r²SCAN+SOC gives the (110) face of GaGe2Bi [I-42d] (film thickness 4.2 Å) a vacuum work function of 4.34 eV.